Simulation summary

Hf(NH)I2* → HfI2* + NH* on Hf/N-terminated HfN(100) was studied in r2SCAN+rVV10//rev-vdW-DF2 (remark: this method puts whole depositions too far uphill; the program warned about an electronic state), where its reaction energy (each species adsorbed separately) equals 1.68 eV.